Simulation summary

a-SiO2 slab carrying 1.4 free OH per nm² of surface, etch step (*O)3Si(OH) + HF(g) + NH3(g) → (*O)2SiF(OH) + *OH + NH3(g) (HF breaking the Si-O back bond, with NH3 as the proton's relay), at the Si that starts bonded to O at 1.62, O at 1.64, O at 1.64 and O at 1.66 Å, whose 1.66 Å bond breaks, 1.45 nm² cell
functional: RPBE//r²SCAN+rVV10
remark: r2SCAN+rVV10 missed its lab check on barriers; a higher saddle may lie on the way; one patch of a glass that a learned potential made; one site of one small amorphous model; the barrier may be largely the molecule's release from another site; the saddle may be that of another motion; the surface is metastable, as it has a lower form
energy barrier from the adsorbed reactants to the transition state: 1.37 eV
transition-state energy relative to the separated reactants: 0.22 eV
E(TS) − E(adsorbed products): 2.25 eV

Ge(111) covered by 1 ML H (one per top Ge atom), etch step (*Ge)GeF3 + H(g) → *Ge• + GeHF3(g) (H• breaking the last Ge-Ge back bond), 1.25 nm² cell
functional: r²SCAN+rVV10
remark: this method missed its lab check on barriers; no saddle was found; semilocal DFT tends to lower or remove radicals' barriers
forward activation energy, relative to the initial state (IS): 0.00 eV
overall barrier including desorption (largest rise from any state to a later one): 0.29 eV

β-Si3N4(0001) with 6.0 NH2 and 6.0 NH per nm², etch step (*N)SiF3 + H(g) → *N• + SiHF3(g) (H• breaking the last Si-N back bond, from the Si side; once the site has reacted with 2 HF), 1.50 nm² cell
functional: RPBE//r²SCAN+rVV10
remark: r2SCAN+rVV10 missed its lab check on barriers; a lower path may exist; any barrier to the etchant's arrival is left out; semilocal DFT tends to lower or remove radicals' barriers; the saddle covers only a later part of the step
energy barrier from the adsorbed reactants to the transition state: 0.41 eV
transition-state energy relative to the separated reactants: 0.47 eV
overall energy barrier (largest increase from any state to a subsequent one, including desorption): 0.47 eV

Si(110), with one H on each top Si atom, etch step (*Si)(*SiH)SiH2 → the surface without it + SiH2(g) (SiH2 leaving; once the site has reacted with 1 H2), 1.25 nm² cell
functional: rev-vdW-DF2//r²SCAN+rVV10
remark: r2SCAN+rVV10 missed its lab check on barriers; no saddle was found
Ea: 3.03 eV